PET-OMat-S (machine-learned potential) gives CoSn$_2$ in I4/mcm a formation energy per atom of -0.1 eV atom⁻¹.

PET-OMat-S (machine-learned potential) predicts that FeNi$_3$O$_4$ in Pm$\bar{3}$m (remark: not the ground state) has a V/N of 10 A^3/atom.

PBE+D3(BJ) predicts that an isolated sheet of S1 Sb4 Se1 Te4 in C2/m (2-layer) has an ionization potential of 4.7 eV.

RPBE gives ZnSiN$_2$(11$\bar{2}$0) in R$\bar{3}$m (5.6 Å film) a theoretical electronic band gap of 1.4 eV.

Experiment gives Ta (Im-3m) a mean surface energy of 2.5 J/m² (solid-vapor, at the melting point). PET-OMAD-S (machine-learned potential) gives α-Ta(111) (6.6 Å film) a surface energy per unit area of 2.9 J/m^2.

In experiments on ZrO2 (tetragonal, P42/nmc), the mean surface energy is 0.9 J/m² (nanostructure, surface enthalpy, nanocrystalline samples, area from XRD crystallite size, oxide melt solution calorimetry). MACE-MPA-0 (machine-learned potential) predicts that the (100) surface of ZrO2 in P42/nmc (10.8 Å film) has a surface energy per unit area of 0.8 J/m^2.

PBEsol gives MoCo$_2$B$_4$(001) in Immm (18.5 Å film) a mean distance to the closest neighbouring atom of 1.922 Å, a slab thickness d between the centres of the outermost atoms of 16.75 Å and a shortest interatomic distance of 1.780 Å.

LDA predicts that loellingite FeAs$_2$(100) (7.9 Å film) (remark: doubtful: it includes the strain energy of another functional's geometry) has a surface energy per unit area of 2.4 J/m^2.